Simulation summary

| Crystal | Space group | Functional | Remark | Mixing energy relative to Pb3Mg2Se2Te3 and Sn3Mg2Se2Te3 in the Immm structure [meV/atom] |
|---|---|---|---|---|
| SnPb2Mg2Se2Te3 | Imm2 | DFT-r2SCAN | doubtful: the cell and its end members may not have kept one structure | 1.442 |